Formula  Space group  System  experiment  Theory  Result
BiSbSTe2  R3m, #160  -2% biaxial strain in the (0001) plane  -  LDA  energy relative to the unstrained cell 6.185 meV/atom; mean in-plane stress, positive in tension -1.773 GPa
wurtzite AlN  P6_3mc, #186  +2.25% shear strain between [1-100] and [0001]  unstrained AlN (wurtzite, P63mc): band gap 6.2 eV (300 K, direct)  HSE06@PBE  theoretical band gap 5.51 eV
ordered ScIn0.5Ga0.5O3  R3, #146  R3 order with 46% unlike pairs  -  GGA-PBE  lattice constant a 5.356 Å; lattice constant c 14.21 Å; density 5.227 g/cm³; mean distance to the nearest neighbour 2.039 Å
Al4Zr2C5  R-3m  +0.75% biaxial strain in the (0001) plane  -  GGA-PBEsol  density of states within about 0.4 eV of the Fermi level 0.174 states/eV per atom; energy relative to the unstrained cell 1.874 meV/atom; mean in-plane stress, positive in tension 3.410 GPa
KBaI2Br  P4/mmm, #123  -  -  GGA-PBEsol  lowest optical phonon at the zone centre (negative if imaginary) -54.91 cm⁻¹
AuGaTe2  Cmmm, #65  P4/mmm order with 67% unlike pairs  -  GGA-PBE  theoretical band gap 0.00 eV
PtSb2  P-3m1, #164  -  -  LDA  density of states within about 0.4 eV of the Fermi level 0.467 states/eV per atom
TiSnS4  I-4  -1.5% uniaxial strain along [001]  -  HSE03  theoretical band gap 1.66 eV
SnSiO4  Cmmm  -0.8% uniaxial strain along [100]  -  GGA-PBEsol  static dielectric constant 13.1
ordered Cs0.5Rb0.5CdF3  Fm-3m, #225  -1% uniaxial strain along [111]  -  HSE06@PBE  theoretical band gap 5.10 eV
Pt3Ni5Si8  Cm  -  -  PET-OMat-S (machine-learned potential)  lowest optical phonon at the zone centre (negative if imaginary) 77.23 cm⁻¹
NbWTe4  P-6m2, #187  -1% uniaxial strain along [1-100]  -  rev-vdW-DF2  volume 25.9 Å³/atom
BiAgSeTe  R3m, #160  -  -  HSE06@PBE  theoretical band gap 0.56 eV
Ni3N  P6_322, #182  -  -  GGA-PBEsol  volume 9.6 Å³/atom
CuH4NiO4  P-1, #2  -  -  HSE  largest spin moment on one atom 1.745 μB
PbCd2F6  I4/mmm, #139  +1.5% biaxial strain in the (001) plane  -  GGA-PBE  volume 15.2 Å³/atom